Calculated properties

compound & symmetry & case & theory & result \\
\hline
Ag$_{7}$Cu & #139 & neutral O in an interstitial position, 32-site supercell & HSE06 & density of states within about 0.4 eV of the Fermi level 0.228 states/eV per atom \\
YPd5Ga & P4/mmm & Sn substituting for Ga, 1 in 4 & vdW-DF-cx & density of states within about 0.4 eV of the Fermi level 0.335 states/eV per atom \\
tetragonal PbVO$_{3}$ & - & N substituting for O (1-fold site), dopant: N, 4.17% & r²SCAN & density of states within about 0.4 eV of the Fermi level 0.101 states/eV per atom; spin polarisation near the Fermi level 85.89 %; net spin moment of the cell 7 μB; largest spin moment on one atom 1.004 μB \\
Ta$_{3}$Co$_{6}$AsP$_{5}$ & #159 & distant pair & r²SCAN & density of states within about 0.4 eV of the Fermi level 0.554 states/eV per atom; interaction energy of the pair (negative for attraction) -0.035 eV \\
Hf2Ni12Si7 & P-3 & - & PBEsol & density of states within about 0.4 eV of the Fermi level 0.499 states/eV per atom \\
Fe$_{7}$Ir & #139 & neutral Fe-on-Ir antisite, 32-site supercell & PBEsol & density of states within about 0.4 eV of the Fermi level 0.902 states/eV per atom; spin polarisation near the Fermi level 22.94 %; net spin moment of the cell 69.59 μB; largest spin moment on one atom 2.472 μB \\
Al$_{4}$Hf$_{2}$ZrC$_{6}$ & #160 & neutral C vacancy (site 3 of 6), 52-site supercell & mBEEF & density of states within about 0.4 eV of the Fermi level 0.145 states/eV per atom \\
Ba$_{4}$Ru$_{4}$AsP$_{3}$ & #107 & - & r²SCAN & density of states within about 0.4 eV of the Fermi level 0.574 states/eV per atom; shear modulus (Hill average) 19.65 GPa; Young's modulus (Hill average) 50.12 GPa; energy of mixing from BaRuP and BaRuAs in the P4/nmm structure 1.571 meV/atom; Poisson's ratio (Hill average) 0.275 \\